First-principles data

When Al3 Ni2 U1 in P6/mmm is calculated with r²SCAN, the mean Bader basin volume V_Bader of U is 21.4 Å3, the mean Bader basin volume V_Bader of Ni is 20.2 Å3 and the mean Bader basin volume V_Bader of Al is 10.7 Å3. We ran r²SCAN on Co1 In5 Tm1 in P4/mmm and found that its mean Bader basin volume V_Bader of Tm is 16.9 Å3, its mean Bader basin volume V_Bader of Co is 15.6 Å3 and its mean Bader basin volume V_Bader of In is 23.8 Å3. We ran r²SCAN+rVV10 on Cs2 Mn1 Sn1 Te4 in Fddd and found that its mean Bader basin volume V_Bader of Cs is 41.4 Å3, its mean Bader basin volume V_Bader of Mn is 17.0 Å3, its mean Bader basin volume V_Bader of Sn is 24.6 Å3 and its mean Bader basin volume V_Bader of Te is 50.9 Å3. We ran r²SCAN+rVV10 on C₈H₉NOS in P-1 and found that its mean Bader basin volume V_Bader of C is 10.1 Å3, its mean Bader basin volume V_Bader of H is 6.0 Å3, its mean Bader basin volume V_Bader of O is 13.3 Å3, its mean Bader basin volume V_Bader of N is 13.6 Å3 and its mean Bader basin volume V_Bader of S is 29.9 Å3. When Cs3 I6 La1 in P4₂/m is calculated with r²SCAN+rVV10, the mean Bader basin volume V_Bader of Cs is 40.8 Å3, the mean Bader basin volume V_Bader of La is 22.8 Å3 and the mean Bader basin volume V_Bader of I is 55.1 Å3. When Mo4 Pd1 Ta5 in P4/mmm is calculated with r²SCAN, the mean Bader basin volume V_Bader of Ta is 15.4 Å3, the mean Bader basin volume V_Bader of Mo is 17.7 Å3 and the mean Bader basin volume V_Bader of Pd is 19.1 Å3. We ran r²SCAN on Mg1 Pt1 Rh1 Sn1 in I-4m2 and found that its mean Bader basin volume V_Bader of Mg is 5.2 Å3, its mean Bader basin volume V_Bader of Rh is 19.7 Å3, its mean Bader basin volume V_Bader of Pt is 22.9 Å3 and its mean Bader basin volume V_Bader of Sn is 16.7 Å3. When Pt1 Rh6 Ru2 in C2/m is calculated with r²SCAN, the mean Bader basin volume V_Bader of Ru is 13.4 Å3, the mean Bader basin volume V_Bader of Rh is 13.7 Å3 and the mean Bader basin volume V_Bader of Pt is 15.6 Å3. When As1 Cu1 Se1 in P-3m1 is calculated with r²SCAN, the mean Bader basin volume V_Bader of Cu is 14.8 Å3, the mean Bader basin volume V_Bader of As is 24.2 Å3 and the mean Bader basin volume V_Bader of Se is 25.4 Å3. When Rb2PbSi3O9 in P63/m is calculated with r²SCAN, the mean Bader basin volume V_Bader of Rb is 25.6 Å3, the mean Bader basin volume V_Bader of Pb is 13.1 Å3, the mean Bader basin volume V_Bader of Si is 2.8 Å3 and the mean Bader basin volume V_Bader of O is 16.7 Å3. We ran r²SCAN on Cr1 Fe2 N1 Pt1 in P4/mmm and found that its mean Bader basin volume V_Bader of Cr is 9.4 Å3, its mean Bader basin volume V_Bader of Fe is 9.8 Å3, its mean Bader basin volume V_Bader of Pt is 21.4 Å3 and its mean Bader basin volume V_Bader of N is 8.8 Å3. When Ga1 Mg5 in Cmmm is calculated with r²SCAN, the mean Bader basin volume V_Bader of Mg is 14.6 Å3 and the mean Bader basin volume V_Bader of Ga is 52.5 Å3. We ran r²SCAN+rVV10 on Br6 Pa1 Se4 in P-1 and found that its mean Bader basin volume V_Bader of Pa is 19.0 Å3, its mean Bader basin volume V_Bader of Se is 30.4 Å3 and its mean Bader basin volume V_Bader of Br is 37.4 Å3. When Cu1 Fe1 O6 Te1 in P4₂nm is calculated with r²SCAN+U, the mean Bader basin volume V_Bader of Cu is 7.8 Å3, the mean Bader basin volume V_Bader of Fe is 7.3 Å3, the mean Bader basin volume V_Bader of Te is 8.6 Å3 and the mean Bader basin volume V_Bader of O is 11.8 Å3. When BaNi4O8 in R-3m is calculated with r²SCAN+U, the mean Bader basin volume V_Bader of Ba is 27.7 Å3, the mean Bader basin volume V_Bader of Ni is 7.2 Å3 and the mean Bader basin volume V_Bader of O is 13.1 Å3. When Sc1 Zn1 Zr4 in C2/c is calculated with r²SCAN, the mean Bader basin volume V_Bader of Sc is 13.2 Å3, the mean Bader basin volume V_Bader of Zr is 23.4 Å3 and the mean Bader basin volume V_Bader of Zn is 23.6 Å3. We ran r²SCAN+U on Cl8 K1 Pb1 Pu2 in P2/m and found that its mean Bader basin volume V_Bader of K is 21.1 Å3, its mean Bader basin volume V_Bader of Pb is 24.8 Å3, its mean Bader basin volume V_Bader of Pu is 23.0 Å3 and its mean Bader basin volume V_Bader of Cl is 36.1 Å3. When In2 Mg6 Ni1 in P-62m is calculated with r²SCAN, the mean Bader basin volume V_Bader of Mg is 8.0 Å3, the mean Bader basin volume V_Bader of Ni is 45.2 Å3 and the mean Bader basin volume V_Bader of In is 46.1 Å3. When Bi8 Cs2 Se13 in P2₁/m is calculated with r²SCAN+rVV10, the mean Bader basin volume V_Bader of Cs is 37.4 Å3, the mean Bader basin volume V_Bader of Bi is 24.7 Å3 and the mean Bader basin volume V_Bader of Se is 34.1 Å3. When Cr1 K2 Li1 Se4 in Fddd is calculated with r²SCAN+rVV10, the mean Bader basin volume V_Bader of K is 21.9 Å3, the mean Bader basin volume V_Bader of Li is 3.6 Å3, the mean Bader basin volume V_Bader of Cr is 11.3 Å3 and the mean Bader basin volume V_Bader of Se is 39.7 Å3. We ran r²SCAN on La2 Pd6 Sn1 in P-3m1 and found that its mean Bader basin volume V_Bader of La is 20.8 Å3, its mean Bader basin volume V_Bader of Pd is 19.9 Å3 and its mean Bader basin volume V_Bader of Sn is 19.3 Å3. We ran r²SCAN on Nb1 Ru6 Ti5 in Immm and found that its mean Bader basin volume V_Bader of Ti is 9.2 Å3, its mean Bader basin volume V_Bader of Nb is 12.8 Å3 and its mean Bader basin volume V_Bader of Ru is 19.5 Å3. When Fe1 K1 O9 S2 in P2₁/m is calculated with r²SCAN+U, the mean Bader basin volume V_Bader of K is 20.3 Å3, the mean Bader basin volume V_Bader of Fe is 7.8 Å3, the mean Bader basin volume V_Bader of S is 3.6 Å3 and the mean Bader basin volume V_Bader of O is 15.6 Å3. We ran r²SCAN on DyCo12B6 in R-3m and found that its mean Bader basin volume V_Bader of Dy is 15.4 Å3, its mean Bader basin volume V_Bader of Co is 10.3 Å3 and its mean Bader basin volume V_Bader of B is 7.7 Å3. We ran r²SCAN on RaCa2Y6O12 in P-6 and found that its mean Bader basin volume V_Bader of Ra is 25.3 Å3, its mean Bader basin volume V_Bader of Ca is 12.4 Å3, its mean Bader basin volume V_Bader of Y is 12.4 Å3 and its mean Bader basin volume V_Bader of O is 15.3 Å3. When Sc3InO in Imma is calculated with r²SCAN, the mean Bader basin volume V_Bader of Sc is 14.1 Å3, the mean Bader basin volume V_Bader of In is 34.9 Å3 and the mean Bader basin volume V_Bader of O is 12.3 Å3. When C₁₄H₄₀N₆O₁₆ in P-1 is calculated with r²SCAN+rVV10, the mean Bader basin volume V_Bader of C is 6.8 Å3, the mean Bader basin volume V_Bader of H is 3.7 Å3, the mean Bader basin volume V_Bader of O is 17.5 Å3 and the mean Bader basin volume V_Bader of N is 11.9 Å3. When C4H4O4N2 in P21/c is calculated with r²SCAN+rVV10, the mean Bader basin volume V_Bader of C is 10.2 Å3, the mean Bader basin volume V_Bader of H is 4.8 Å3, the mean Bader basin volume V_Bader of O is 15.9 Å3 and the mean Bader basin volume V_Bader of N is 7.2 Å3. We ran r²SCAN+rVV10 on Sb6 Sc5 Y1 in C2/m and found that its mean Bader basin volume V_Bader of Y is 16.2 Å3, its mean Bader basin volume V_Bader of Sc is 12.3 Å3 and its mean Bader basin volume V_Bader of Sb is 38.8 Å3. We ran r²SCAN+rVV10 on Ag2 Cl4 K1 Li1 in I222 and found that its mean Bader basin volume V_Bader of K is 20.0 Å3, its mean Bader basin volume V_Bader of Li is 3.5 Å3, its mean Bader basin volume V_Bader of Ag is 21.4 Å3 and its mean Bader basin volume V_Bader of Cl is 29.7 Å3. We ran r²SCAN on Fe3 Rh1 in Fm-3m and found that its mean Bader basin volume V_Bader of Fe is 11.2 Å3 and its mean Bader basin volume V_Bader of Rh is 16.8 Å3. When Al1 Hf1 Ir1 in Cmcm is calculated with r²SCAN, the mean Bader basin volume V_Bader of Hf is 13.4 Å3, the mean Bader basin volume V_Bader of Ir is 29.5 Å3 and the mean Bader basin volume V_Bader of Al is 8.1 Å3.